## MgZnO₂ (R-3m), -3% equibiaxial strain in (0001)
DFT (r2SCAN) results
E_strain: 22.28 meV atom⁻¹
mean biaxial stress (tension positive): -12.92 GPa

## ZrTi₃O₈ (Cmmm), applied [100]–[010] shear of +1.5%
rigid-ion Morse (force field) results
E_strain: 0.619 meV atom⁻¹
shear stress component: 1.204 GPa

## AlBN₂ (P3m1), +4.5% equibiaxial strain in (0001)
DFT-PBE results
E_strain: 48.44 meV atom⁻¹
mean biaxial stress (tension positive): 19.54 GPa

## TiWAs2 (Imm2), -1% biaxial strain in the (010) plane
DFT-PBEsol results
E_strain: 2.580 meV atom⁻¹
mean biaxial stress (tension positive): -2.417 GPa

## Se (P3121), -3% biaxial strain in the (0001) plane
r2SCAN+D3(BJ) results
remark: doubtful: it relaxed to a cell whose proportions differ from the given one's by over 8%
E_strain: 5.121 meV atom⁻¹
mean biaxial stress (tension positive): -0.741 GPa

## SnGeSi₁₄ (P-42m), -1.5% uniaxial strain parallel to [100]
DFT-PBEsol results
E_strain: 1.622 meV atom⁻¹
longitudinal stress in uniaxial tension (+) or compression (−): -1.615 GPa

## HfTiSi₄ (Amm2), -3.6% equibiaxial strain in (010)
MACE-MPA-0 (machine-learned potential) results
E_strain: 38.51 meV atom⁻¹
mean biaxial stress (tension positive): -11.27 GPa

## Cu2O (Pn-3m), -1.5% uniaxial strain along [001]
rigid-ion Morse (force field) results
E_strain: -0.111 meV atom⁻¹
longitudinal stress in uniaxial tension (+) or compression (−): 0.178 GPa

## Cs₂LiVO₄ (Cmc2₁), -1% equibiaxial strain in (001)
DFT-PBEsol results
E_strain: 1.049 meV atom⁻¹
mean biaxial stress (tension positive): -0.733 GPa

## MgMnF₄ (Cmmm), +3% uniaxial strain parallel to [010]
PET-OMat-S (machine-learned potential) results
E_strain: 4.815 meV atom⁻¹
longitudinal stress in uniaxial tension (+) or compression (−): 3.999 GPa

## Ge2Sb2Te5 (Cm), +1% uniaxial strain along [001]
DFT-PBE results
E_strain: 0.493 meV atom⁻¹
longitudinal stress in uniaxial tension (+) or compression (−): 0.498 GPa

## CuO (P4₂/mmc), -3% equibiaxial strain in (001)
CHGNet 0.3.0 (machine-learned potential) results
E_strain: 8.669 meV atom⁻¹
mean biaxial stress (tension positive): -3.759 GPa

## Li₃LaBi₂ (P-3m1), -2% equibiaxial strain in (0001)
RPBE results
E_strain: 5.246 meV atom⁻¹
mean biaxial stress (tension positive): -1.707 GPa

## InGaO₃ (R-3), +0.8% uniaxial strain parallel to [0001]
SevenNet-0 (machine-learned potential) results
E_strain: 0.420 meV atom⁻¹
longitudinal stress in uniaxial tension (+) or compression (−): 1.454 GPa

## wurtzite InN (P6₃mc), +3% uniaxial strain parallel to [0001]
GFN1-xTB (tight binding) results
E_strain: 4.848 meV atom⁻¹
longitudinal stress in uniaxial tension (+) or compression (−): 3.006 GPa

## Sc₃In₂N₅ (C2/m), -0.5% uniaxial strain parallel to [001]
DFT-PBE results
E_strain: 0.281 meV atom⁻¹
longitudinal stress in uniaxial tension (+) or compression (−): -1.538 GPa